Simulation summary

1. V_O at the 180° domain wall parallel to (010) in the polar orthorhombic Pca2₁ phase of HfO₂, with the tetragonal pattern reversed and the polar layers in register, which is locally Pbca, at +1% biaxial strain across the polar axis, charge +2, defect at (0.25, 0.25, 0.25) of the non-polar parent's cell, 4-fold O site, one defect per 53 Å² of wall: r2SCAN+rVV10 (remark: not checked against measurements; uncorrected for its images' field, which can attract the wall) defect–domain-wall binding energy (positive = attractive) -0.001 eV, absolute energy difference between the two domains 0.000 eV
2. polar orthorhombic Pca2₁ Hf₀.₅Zr₀.₅O₂ with La on an Hf site paired with a vacant O site at the 180° domain wall on (100), tetragonal pattern inverted, polar layers in registry, alternating-layer cation order along c, q = +1, defect sites (0, 0, 0) and (0.25, -0.25, 0.25) in the nonpolar reference cell, 3-coordinate O site, 1 complex per 51 Å² of DW: r2SCAN on r2SCAN+rVV10 geometries (remark: not checked against measurements; the defect changes its form as the wall passes; a layer can be half reversed, so the wall's places are only nominal; the defect's form is only metastable; the wall slides freely from some places; uncorrected for its images' field, which can attract the wall) defect–domain-wall binding energy (positive = attractive) 1.517 eV
3. polar orthorhombic Pca2₁ HfO₂ with Y on an Hf site paired with a vacant O site at the 180° domain wall on (010), Pbca-like wall with tetragonal mode reversed and polar layers in registry, q = +1, defect pair at (0, 0, 0) and (0.25, -0.25, -0.25) in the nonpolar parent cell, 3-fold coordinated O site, one pair per 53 Å² of wall: LDA on r2SCAN+rVV10 geometries (remark: not checked against measurements; the defect partly reverses its neighbours; the defect changes its form as the wall passes; a layer can be half reversed, so the wall's places are only nominal; uncorrected for its images' field, which can attract the wall) defect–domain-wall binding energy (positive = attractive) -0.052 eV
4. Sc on the Al site at the 180° domain boundary on the (213̄0) plane in wurtzite AlN, an IDB* broken by a kink at every 2.5 cells, which steps forward by shifting these kinks along, carrying one defect of charge 0 on every 82 Å² of wall: LDA on r2SCAN+rVV10 geometries (remark: not checked against measurements) defect–domain-wall binding energy (positive = attractive) 0.090 eV, absolute energy difference between the two domains 0.000 eV
5. N in place of O at the 180° domain wall on (100) in tetragonal PbTiO3, with a and b clamped to SrTiO3, charge -1, defect at (0, 0.5, 0.5) of the non-polar parent's cell, one defect per 65 Å² of wall: LDA on r2SCAN+rVV10 geometries (remark: not checked against measurements; uncorrected for its images' field, which can attract the wall) defect–domain-wall binding energy (positive = attractive) 0.048 eV, absolute energy difference between the two domains 0.001 eV
6. polar orthorhombic Pca2₁ Hf₀.₅Zr₀.₅O₂ with Si on an Hf site paired with a vacant O site at the 180° domain wall on (010), one defect pair of net charge 0 per 53 Å² of wall, located at (0, 0, 0) and (0.25, -0.25, 0.25) of the non-polar parent cell, 3-coordinate oxygen site, cation species alternating plane by plane along c, tetragonal pattern conserved, polar layers in registry: LDA on r2SCAN+rVV10 geometries (remark: not checked against measurements; the defect partly reverses its neighbours; the wall slides freely from some places) defect–domain-wall binding energy (positive = attractive) 0.792 eV
7. Fe on the Ga site at the 180° domain boundary on the (101̄0) plane in wurtzite GaN, IDB* zigzag wall, q = 0, 99 Å² of wall per defect: r2SCAN on r2SCAN+rVV10 geometries (remark: not checked against measurements) defect–domain-wall binding energy (positive = attractive) 0.072 eV, absolute energy difference between the two domains 0.000 eV
8. polar orthorhombic Pca2₁ HfO₂ with Al on an Hf site paired with a vacant O site at the 180° domain wall on (100), with the tetragonal pattern reversed and the polar layers in register, charge +1, defect at (0, 0, 0) and (0.25, -0.25, 0.25) of the non-polar parent's cell, 3-fold O site, one defect per 51 Å² of wall: r2SCAN on r2SCAN+rVV10 geometries (remark: not checked against measurements; the defect changes its form as the wall passes; a layer can be half reversed, so the wall's places are only nominal; the wall slides freely from some places; the wall is held partway through a step, so it depends on the defects' spacing; uncorrected for its images' field, which can attract the wall) defect–domain-wall binding energy (positive = attractive) 1.092 eV
9. O in place of N at the 180° domain wall on (10-10) in wurtzite AlN, the zigzag inversion boundary IDB*, at +4% biaxial strain across the polar axis, charge +1, one defect per 94 Å² of wall: r2SCAN on r2SCAN+rVV10 geometries (remark: not checked against measurements; uncorrected for its images' field, which can attract the wall) defect–domain-wall binding energy (positive = attractive) 0.098 eV, absolute energy difference between the two domains 0.000 eV
10. 180° domain wall on (010) in ferroelectric orthorhombic Pca2_1 Hf₀.₅Zr₀.₅O₂ with Mg substituted for Hf at the wall, tetragonal mode flipped at the wall with zero polar-layer shift (local Pbca stacking), (001)-layered cations, defect charge -2, located at (0, 0, 0) of the nonpolar prototype cell, areal defect density 1/(53 Å²): r2SCAN on r2SCAN+rVV10 geometries (remark: not checked against measurements; uncorrected for its images' field, which can attract the wall) defect–domain-wall binding energy (positive = attractive) 0.040 eV, absolute energy difference between the two domains 0.001 eV
11. polar orthorhombic Pca2₁ Hf₀.₅Zr₀.₅O₂ with Al on an Hf site paired with a vacant O site at the 180° domain wall on (100), tetragonal pattern inverted, polar layers in registry, alternating-layer cation order along c, q = +1, defect sites (0, 0, 0) and (-0.25, -0.25, 0.25) in the nonpolar reference cell, 3-coordinate O site, 1 complex per 51 Å² of DW: PBEsol on r2SCAN+rVV10 geometries (remark: not checked against measurements; the wall slides freely from some places; uncorrected for its images' field, which can attract the wall) defect–domain-wall binding energy (positive = attractive) 0.703 eV
12. Ti in place of Hf at the 180° domain wall on (100) in polar orthorhombic (Pca21) HfO2, with the tetragonal pattern reversed and the polar layers in register, charge 0, defect at (0, 0, 0) of the non-polar parent's cell, one defect per 51 Å² of wall: LDA on r2SCAN+rVV10 geometries (remark: not checked against measurements) defect–domain-wall binding energy (positive = attractive) 0.115 eV, absolute energy difference between the two domains 0.001 eV
13. interstitial proton bonded to nitrogen at a (101̄0)-oriented 180° domain wall of wurtzite AlN, IDB* zigzag wall, q = +1, 185 Å² of wall per defect: HSE06 on r2SCAN+rVV10 geometries (remark: not checked against measurements; uncorrected for its images' field, which can attract the wall) defect–domain-wall binding energy (positive = attractive) 0.541 eV, absolute energy difference between the two domains 0.000 eV
14. vacancy of Pb paired with a vacancy of O at the head-to-tail 90° domain wall on (101) in tetragonal PbTiO3, charge 0, defect at (0, 0, 0) and (-0.5, -0.5, 0) of the non-polar parent's cell, one defect per 89 Å² of wall: HSE06 on r2SCAN+rVV10 geometries (remark: not checked against measurements) defect–domain-wall binding energy (positive = attractive) 0.332 eV, absolute energy difference between the two domains 0.421 eV
15. Ca substituting for Pb at the 180° domain wall on (100) in tetragonal PbTiO₃, a and b locked to those of SrTiO₃, defect with q = 0 at (0, 0, 0) (non-polar parent cell, fractional), A_wall = 65 Å² per defect: LDA on r2SCAN+rVV10 geometries (remark: not checked against measurements) defect–domain-wall binding energy (positive = attractive) -0.003 eV, absolute energy difference between the two domains 0.003 eV
16. V_O at the 180° domain wall parallel to (010) in the polar orthorhombic Pca2₁ phase of ZrO₂, +2 charge state, 4-coordinated O site, defect position (0.25, 0.25, 0.25) in the nonpolar parent cell, 1 defect/54 Å² of wall, tetragonal mode changing sign across the wall with polar layers in register, local Pbca structure: PBEsol on r2SCAN+rVV10 geometries (remark: not checked against measurements; uncorrected for its images' field, which can attract the wall) defect–domain-wall binding energy (positive = attractive) -0.001 eV, absolute energy difference between the two domains 0.001 eV
17. Y on the Ga site at the 180° domain boundary on the (101̄0) plane in wurtzite GaN, IDB* zigzag wall, q = 0, 99 Å² of wall per defect: LDA on r2SCAN+rVV10 geometries (remark: not checked against measurements) defect–domain-wall binding energy (positive = attractive) 0.166 eV, absolute energy difference between the two domains 0.000 eV
18. V_O at the 180° domain wall parallel to (010) in the polar orthorhombic Pca2₁ phase of Hf₀.₅Zr₀.₅O₂, tetragonal distortion pattern retained, polar layers in registry, alternating cation planes along [001], q = +2, defect at fractional coordinates (0.25, 0.75, 0.25) of the nonpolar parent, 3-coordinate O site, 53 Å² of wall per defect: LDA on r2SCAN+rVV10 geometries (remark: not checked against measurements; the wall slides freely from some places; the wall is held partway through a step, so it depends on the defects' spacing; uncorrected for its images' field, which can attract the wall) defect–domain-wall binding energy (positive = attractive) 0.619 eV
19. polar orthorhombic Pca2₁ HfO₂ with Sr on an Hf site paired with a vacant O site at the 180° domain wall on (010), tetragonal distortion in phase across the boundary, polar layers not offset, net charge 0, pair at nonpolar parent coordinates (0, 0, 0) and (0.25, -0.25, 0.25), O site of coordination number 3, 53 Å² of boundary per pair: r2SCAN on r2SCAN+rVV10 geometries (remark: not checked against measurements; the defect partly reverses its neighbours; the defect changes its form as the wall passes; a layer can be half reversed, so the wall's places are only nominal) defect–domain-wall binding energy (positive = attractive) 0.627 eV
20. B on the Al site at the 180° domain boundary on the (213̄0) plane in wurtzite AlN, IDB* wall with kinks 2½ cells apart that move as it steps, under +2% biaxial strain transverse to the polar axis, one defect of charge 0 per 82 Å² of wall: r2SCAN on r2SCAN+rVV10 geometries (remark: not checked against measurements) defect–domain-wall binding energy (positive = attractive) 0.153 eV, absolute energy difference between the two domains 0.000 eV
21. 180° domain wall on (010) in ferroelectric orthorhombic Pca2_1 Hf₀.₅Zr₀.₅O₂ with N substituted for O at the wall, with the tetragonal pattern reversed and the polar layers in register, which is locally Pbca, cations ordered in planes that alternate along c, at +1% biaxial strain across the polar axis, charge -1, defect at (0.25, 0.75, 0.25) of the non-polar parent's cell, 3-fold O site, one defect per 53 Å² of wall: r2SCAN+rVV10 (remark: not checked against measurements; uncorrected for its images' field, which can attract the wall) defect–domain-wall binding energy (positive = attractive) 0.057 eV, absolute energy difference between the two domains 0.000 eV
22. Hf substituting for Ti at the 180° domain wall on (100) in tetragonal PbTiO₃, a and b locked to those of SrTiO₃, defect with q = 0 at (0.5, 0.5, 0.5) (non-polar parent cell, fractional), A_wall = 65 Å² per defect: r2SCAN+rVV10 (remark: not checked against measurements) defect–domain-wall binding energy (positive = attractive) 0.081 eV, absolute energy difference between the two domains 0.000 eV
23. substitutional Al on the Ti site at the (101)-oriented head-to-tail 90° domain wall of tetragonal PbTiO₃, charge state -1, defect at fractional coordinates (0.5, 0.5, 0.5) of the nonpolar parent cell, one defect per 89 Å² of domain wall: HSE06 on r2SCAN+rVV10 geometries (remark: not checked against measurements; the periodic cell distorts the wall's potential step; uncorrected for its images' field, which can attract the wall) defect–domain-wall binding energy (positive = attractive) 0.128 eV, absolute energy difference between the two domains 0.005 eV
24. Mg on the Al site at the 180° domain boundary on the (101̄0) plane in wurtzite AlN, zigzag IDB* model, biaxial basal strain Δa/a = -2%, one defect (q = -1) in each 92 Å² of wall: r2SCAN+rVV10 (remark: not checked against measurements; a deeper place may be missing; uncorrected for its images' field, which can attract the wall) defect–domain-wall binding energy (positive = attractive) 0.052 eV
25. Fe in place of Ti paired with a vacancy of O at the head-to-tail 90° domain wall on (101) in tetragonal PbTiO3, charge +1, defect at (0.5, 0.5, 0.5) and (0.5, 0.5, 1) of the non-polar parent's cell, one defect per 89 Å² of wall: LDA on r2SCAN+rVV10 geometries (remark: not checked against measurements; the periodic cell distorts the wall's potential step; uncorrected for its images' field, which can attract the wall) defect–domain-wall binding energy (positive = attractive) 0.097 eV, absolute energy difference between the two domains 0.559 eV
26. vacancy of O at the 180° domain wall on (11-20) in R3c LiNbO3, on the Y wall with the defect in charge state +2 at (0.25, 0.625, 0.875) of the paraelectric parent's rhombohedral cell, one defect every 82 Å² of wall: HSE06 on r2SCAN+rVV10 geometries (remark: not checked against measurements; uncorrected for its images' field, which can attract the wall) defect–domain-wall binding energy (positive = attractive) 0.072 eV, absolute energy difference between the two domains 0.035 eV
27. In in place of Al at the 180° domain wall on (10-10) in wurtzite AlN, the zigzag inversion boundary IDB*, charge 0, one defect per 93 Å² of wall: LDA on r2SCAN+rVV10 geometries (remark: not checked against measurements) defect–domain-wall binding energy (positive = attractive) 0.002 eV, absolute energy difference between the two domains 0.000 eV
28. 180° domain wall on (010) in ferroelectric orthorhombic Pca2_1 ZrO₂ with La substituted for Zr at the wall, defect of charge -1 at (0, 0, 0) in paraelectric parent coordinates, one per 54 Å² of Pbca-like wall, tetragonal pattern inverted, polar layers unshifted: r2SCAN on r2SCAN+rVV10 geometries (remark: not checked against measurements; uncorrected for its images' field, which can attract the wall) defect–domain-wall binding energy (positive = attractive) 0.084 eV, absolute energy difference between the two domains 0.000 eV
29. Si in place of Al at the 180° domain wall on (21-30) in wurtzite AlN, an IDB* with a kink every 2½ cells, whose step moves those kinks, charge +1, one defect per 123 Å² of wall: HSE06 on r2SCAN+rVV10 geometries (remark: not checked against measurements; uncorrected for its images' field, which can attract the wall) defect–domain-wall binding energy (positive = attractive) 0.099 eV, absolute energy difference between the two domains 0.000 eV
30. F on the N site at the 180° domain boundary on the (101̄0) plane in wurtzite GaN, IDB* zigzag wall, q = +2, 99 Å² of wall per defect: PBEsol on r2SCAN+rVV10 geometries (remark: not checked against measurements; uncorrected for its images' field, which can attract the wall) defect–domain-wall binding energy (positive = attractive) 0.343 eV, absolute energy difference between the two domains 0.000 eV
31. Ta on the Ga site at the 180° domain boundary on the (101̄0) plane in wurtzite GaN, IDB* zigzag wall, q = +2, 99 Å² of wall per defect: r2SCAN on r2SCAN+rVV10 geometries (remark: not checked against measurements; uncorrected for its images' field, which can attract the wall) defect–domain-wall binding energy (positive = attractive) 0.202 eV, absolute energy difference between the two domains 0.000 eV
32. a vacancy of N at the 180° domain wall on (21-30) in wurtzite AlN, an IDB* with a kink every 2½ cells, whose step moves those kinks, charge +3, one defect per 123 Å² of wall: LDA on r2SCAN+rVV10 geometries (remark: not checked against measurements; uncorrected for its images' field, which can attract the wall) defect–domain-wall binding energy (positive = attractive) 0.517 eV, absolute energy difference between the two domains 0.000 eV